Simulation summary

[PBE] In2Bi (P63/mmc), (11-20) surface, 5.5 Å film: mean nearest-neighbour (NN) spacing = 3.227 Å, distance between the top and bottom atomic planes of the slab = 2.797 Å, minimum distance between any two atoms = 3.151 Å
[PBE] CdHg4Se4Te (Imm2), (010) facet, t_film = 6.7 Å: ionization potential = 5.2 eV
[PBEsol] CdZnTe2 (P3m1), Al substituting for Zn, 1 in 9 (remark: doubtful: it includes the strain energy of another functional's geometry): ΔE_sub = 0.8 eV
[HSEsol] VTaTe4 (P2/m), sheet, 1 layer: highest spin magnetic moment among all atomic sites = 1.893 μB
[PBE] ordered GaAs0.5Sb0.5 (P3m1), (11-20) facet, t_film = 10.6 Å: surface energy per unit area = 0.4 J/m2
[PET-OMAD-S (machine-learned potential)] V2AlC MAX phase (P63/mmc), neutral Al-on-V antisite, 32-atom cell, from the pure elements: formation energy E_f = 1.5 eV
[PBE+D3(BJ)] nevskite (BiSe) (P-3m1), Cl substituting for Se (site 1 of 3), 1 in 18: calculated E_LUMO − E_HOMO = 0.000 eV
[PBE] TiMo (Cmme), (010) facet, t_film = 9.1 Å: DOS within ~0.2 eV of EF = 1.418 states/eV per atom
[PBE] Sc2Ni2In (P4/mbm) (remark: doubtful: it includes the strain energy of another functional's geometry): ΔHf = -0.5 eV atom⁻¹
[vdW-DF-C09] SrCaAsI (Pmm2), neutral Ca-site vacancy (VCa), 32-atom supercell, elemental reference states (remark: doubtful: it includes the strain energy of another functional's geometry): formation energy E_f = 2.5 eV
[PBE] YAlGe (Cmcm), (100) facet, t_film = 4.1 Å: WF = 3.6 eV
[PBE] Li2ClBr (P4/mmm), (110) surface, 16.0 Å film: mean nearest-neighbour (NN) spacing = 2.575 Å, distance between the top and bottom atomic planes of the slab = 13.79 Å, minimum distance between any two atoms = 2.424 Å
[PBEsol] ordered Mg0.5Zn0.5O (R-3m), (10-10) facet, t_film = 4.3 Å: E_vac − E_CBM = 3.2 eV
[PET-MAD-S 1.6+D3(BJ) (machine-learned potential)] Al3P2As (Imm2): volume per atom = 21 Å³ per atom
[LDA] BN, ultrathin sheet: ionization potential = 6.1 eV
[HSE06@PBE] Al3As2Sb (P3m1), (11-20) surface, 6.2 Å film: ionization potential = 5.5 eV
[PBEsol+D3] BiSb3Te6 (Cm), neutral Sb-site vacancy (VSb) (site 2 of 3), 30-atom host supercell (remark: doubtful): total spin moment ms of the cell = 0.002 μB, highest spin magnetic moment among all atomic sites = 0.000 μB
[r2SCAN] tetragonal NiZn, (110) facet, t_film = 3.8 Å: surface energy per unit area = 1.8 J/m2
[MACE-MPA-0 (machine-learned potential)] ZrNbC2 (R-3m): volume per atom = 12 Å³ per atom
[PBE] ordered Hf0.5Zr0.5H2 (C2/m), (010) facet, t_film = 5.3 Å: DOS within ~0.2 eV of EF = 0.333 states/eV per atom
[HSE06] In2Ga4PAs5 (Pm): calculated max. energy gap near EF = 0.700 eV, calculated E_LUMO − E_HOMO = 0.700 eV
[MACE-MPA-0 (machine-learned potential)] ZnSnSb2 (I-42d): ΔHf = -0.1 eV atom⁻¹
[rev-vdW-DF2] SnGeSeTe (R3m): minimum optical phonon frequency ω_min at the Γ point (imaginary modes negative) = 62.88 cm⁻¹
[LDA] L10 NiPt (P4/mmm), (110) surface, 3.8 Å film: DOS within ~0.2 eV of EF = 1.770 states/eV per atom, spin polarization near EF = -58.27 %, highest spin magnetic moment among all atomic sites = 0.829 μB